First-principles data

Hf3Cu4Si2 (space group P-62m) by r²SCAN -> ⟨V_Bader⟩(Hf) 13.9 Å³, ⟨V_Bader⟩(Cu) 14.1 Å³, ⟨V_Bader⟩(Si) 18.3 Å³
Sr2Pt7O18 (space group P-1) by r²SCAN -> Pugh's ratio B/G 2.02, longitudinal wave speed c_L 4.94 km s⁻¹, transverse speed of sound 2.70 km s⁻¹, Debye velocity 3.01 km s⁻¹, Debye temperature 394 K, lower limit of lattice thermal conductivity 1.1 W m⁻¹ K⁻¹
Al₃MoY₂ (space group R3̄m) by r²SCAN -> rigidity modulus 63.2 GPa, Young's modulus E 156 GPa, Poisson's ratio 0.23, volumetric mass density 4.88 g/cm^3, bulk modulus 95.6 GPa, Ranganathan–Ostoja-Starzewski anisotropy index 0.14
SrMnF5 (space group C2/c) by r2SCAN+U -> Mn 3d orbital occupancy per atom 4.8, centre of gravity of the occupied Mn 3d states with respect to the top of the valence band -3.48 eV, F 2p orbital occupancy per atom 5.7, centre of gravity of the occupied F 2p states with respect to the top of the valence band -3.57 eV
GaAlSb2 (space group R3m) by r2SCAN+rVV10 -> rigidity modulus 33.4 GPa, Young's modulus E 83.6 GPa, Poisson's ratio 0.25, volumetric mass density 4.90 g/cm^3, bulk modulus 56.6 GPa, Ranganathan–Ostoja-Starzewski anisotropy index 0.44
Fe₃Ge (space group Pmmn) by r²SCAN -> ⟨V_Bader⟩(Fe) 11.4 Å³, ⟨V_Bader⟩(Ge) 15.0 Å³
CrSr₂F₆ (space group P4₂/mnm) by r2SCAN+U -> energy above the hull (EAH) 141 meV/atom, volumetric mass density 3.73 g/cm^3
PaOI2 (space group R3m) by r2SCAN+rVV10 -> ⟨V_Bader⟩(Pa) 18.8 Å³, ⟨V_Bader⟩(O) 11.4 Å³, ⟨V_Bader⟩(I) 39.1 Å³
NpPaNa₂O₆ (space group P2₁/c) by r²SCAN -> net magnetization 0.16 T
Sc2CoIr (space group P4/mmm) by r²SCAN -> ⟨V_Bader⟩(Sc) 10.1 Å³, ⟨V_Bader⟩(Co) 19.7 Å³, ⟨V_Bader⟩(Ir) 24.4 Å³
Mo₃WV (space group Cmcm) by r²SCAN -> ⟨V_Bader⟩(V) 10.9 Å³, ⟨V_Bader⟩(W) 16.7 Å³, ⟨V_Bader⟩(Mo) 16.1 Å³
RhAgF₄ (space group P2₁/c) by r²SCAN -> m_e* at 8° from c 2.9 mₑ, effective electron mass in the b direction 2.9 mₑ, electron eff. mass (8° off the (100) normal) 14 mₑ